Calculated properties

transition-state theory on r2SCAN+rVV10 (no better than guessing on published processes) run on pristine TiN(100) against an amorphous SiO2 surface carrying 4.1 OH groups per nm², initial uptake of TiCl4 after the inhibitor acetic acid (100 Pa; a layer with a one-molecule gap in each cell wherever it stays), precursor at 10 Pa (remark: this method missed its lab check on sticking probabilities; first steps on ideal surfaces, not a film's selectivity; one patch of a glass that a learned potential made; the limits are for a further step that takes 1 s or no time; the slab has a lower form; this approach missed its lab check on selectivity; uptake on TiN(100) is rough) finished: lower limit of lg(r_TiN(100)/r_SiO2) at 250 °C = 1.6, log10(r_TiN(100)/r_SiO2) upper bound (250 °C) = 4.5